First-principles data

Within PBEsol, OS3Tl2Y2 in Pm, #6 (+2% biaxial strain in the (001) plane) is found to have a harmonic mean of the directional hole effective masses of 0.419 m₀, a strain energy E_s of 6.036 meV per atom and a mean biaxial stress (tension positive) of 2.067 GPa.
Within PBE+SOC, ordered Sn0.5Si0.5O2 in F-43m, #216 (at 5 GPa) (remark: doubtful) is found to have a harmonic mean of the directional hole effective masses of 2.617 m₀.
CaMg2PBi in P3m1 was studied in PBE, where its harmonic mean of the directional hole effective masses equals 0.218 m₀.
Within LAK, ordered AlTe0.25Se0.25S0.5 in P3m1, #156 (at 3 GPa) is found to have a harmonic mean of the directional hole effective masses of 0.303 m₀.
Cl4Zr in P2/c, #13 was studied in rev-vdW-DF2 (remark: doubtful), where its harmonic mean of the directional hole effective masses equals 1.758 m₀.
CaGaGeH in P3m1, #156 was studied in revPBE, where its harmonic mean of the directional hole effective masses equals 0.116 m₀.
Within r2SCAN, ordered SnS0.5Se0.25Te0.25 in Pm, #6 is found to have a harmonic mean of the directional hole effective masses of 0.247 m₀.
Within PBE, ordered Mg0.75Zn0.25Se in P3m1, #156 is found to have a harmonic mean of the directional hole effective masses of 0.444 m₀.